4H-SiC, Gd_Si, 4H, Si(k) site, q = -1, defect concentration 1×10²⁰ cm⁻³, free-carrier scattering neglected
functional: r2SCAN + T-matrix and Boltzmann transport
remark: this method missed its lab check on dopants that give free carriers; the defect's scattering is probably a little low
lattice thermal conductivity at 300 K (perpendicular to c): 138 W/(m K)
lattice thermal conductivity at 300 K (along c): 120 W/(m K)

α-Al2O3 (space group R-3c), Se on O's site, neutral, 1e20 defects/cm³, averaged over directions
functional: r2SCAN + T-matrix and Boltzmann transport
remark: this method missed its lab check
lattice thermal conductivity at 300 K (with only the defect's mass change): 32.5 W/(m K)
lattice thermal conductivity at 300 K (with only the defect's force-constant change): 31.1 W/(m K)

C (space group Fd-3m), Ba_C, neutral charge state, defect density 1×10²⁰ cm⁻³
functional: HSE06 (partly with r2SCAN force constants) + T-matrix and Boltzmann transport
remark: the same calculation in r2SCAN missed its lab check; from a small supercell, whose images affect the defect strongly
lattice thermal conductivity at 300 K (free paths limited by boundaries to 20 nm): 58.2 W/(m K)
lattice thermal conductivity at 300 K (free paths limited by boundaries to 100 nm): 141 W/(m K)
lattice thermal conductivity at 300 K (free paths limited by boundaries to 1000 nm): 236 W/(m K)

MgO, Be_Mg, neutral charge state, relaxed off-site Be configuration
functional: r2SCAN + T-matrix and Boltzmann transport
remark: this method missed its lab check
lattice thermal conductivity at 300 K (1e17 defects/cm³): 53.8 W/(m K)
lattice thermal conductivity at 300 K (1e18 defects/cm³): 53.6 W/(m K)
lattice thermal conductivity at 300 K (1e19 defects/cm³): 52.3 W/(m K)
lattice thermal conductivity at 300 K (1e20 defects/cm³): 43.7 W/(m K)
lattice thermal conductivity at 300 K (1e21 defects/cm³): 25.0 W/(m K)

ZnInGaO$_{4}$ (space group #160), erbium on the indium site, ordered structure, neutral defects, concentration 1 × 10²⁰ cm⁻³, directionally averaged
functional: HSE06 (partly with r2SCAN force constants) + T-matrix and Boltzmann transport
remark: the same calculation in r2SCAN missed its lab check; the real, disordered material conducts heat much less well
lattice thermal conductivity at 300 K (free paths limited by boundaries to 20 nm): 5.54 W/(m K)
lattice thermal conductivity at 300 K (free paths limited by boundaries to 100 nm): 9.63 W/(m K)
lattice thermal conductivity at 300 K (free paths limited by boundaries to 1000 nm): 15.9 W/(m K)

c-In₂O₃, As_O, charge state +1, off-center As, free-carrier scattering neglected, defect concentration 1×10²⁰ cm⁻³
functional: HSE06 (partly with r2SCAN force constants) + T-matrix and Boltzmann transport
remark: the same calculation in r2SCAN missed its lab check on dopants that give free carriers; the defect's scattering is probably a little low
lattice thermal conductivity at 300 K (with only the defect's force-constant change): 9.93 W/(m K)